Calculated properties

Task: estimate the HSE06 result for Na4CuO3 (Cc) (remark: without scattering by spins).
Answer: HSE06 lattice thermal conductivity in the a direction at 300 K from the phonon BTE 1.14 W m-1 K-1, HSE06 phonon thermal conductivity in the b direction at 300 K from Boltzmann transport theory 1.22 W m-1 K-1, c-axis κl at T = 300 K obtained by solving the BTE at the HSE06 level 1.28 W m-1 K-1, HSE06-BTE average κ_lat at 300 K with no isotope scattering 1.23 W m-1 K-1 and lattice contribution to the thermal conductivity at 300 K, maximum over all directions (Boltzmann transport, HSE06) 1.33 W m-1 K-1

Q: What does HSE06+D3 give for Ho2SiI2 (R-3m)?
A: The HSE06 lattice thermal conductivity in the a direction at 300 K from the phonon BTE is 8.02 W m-1 K-1, the HSE06 phonon thermal conductivity in the b direction at 300 K from Boltzmann transport theory is 8.02 W m-1 K-1, the c-axis κl at T = 300 K obtained by solving the BTE at the HSE06 level is 1.75 W m-1 K-1, the fractional four-phonon scattering rate Γ4/Γ_tot of heat-carrying phonons at 300 K from the HSE06 Boltzmann transport equation (BTE) is 12.7 %, the lattice contribution to the thermal conductivity at 300 K, maximum over all directions (Boltzmann transport, HSE06) is 8.02 W m-1 K-1 and the mean free path above which phonons carry half of the heat at 300 K (Boltzmann transport, HSE06) is 29.5 nm.